According to ωB97X-D3(BJ), Ir(CH2CHCH2)(CO)2 + HI → IrH(CH2CHCH2)I(CO)2 (gas phase, oxidative addition) (remark: the path may end in a higher isomer of the product) has a product I-H distance for the bond that was broken of 4.32 Å, a BO_Mayer(I–H) of the broken bond in the product of 0.11, a r_Ir–I (new bond, product geometry) of 2.73 Å, a MBO(Ir–I) for the new bond in the product of 0.59, a r_Ir–H (new bond, product geometry) of 1.59 Å and a MBO(Ir–H) for the new bond in the product of 0.79.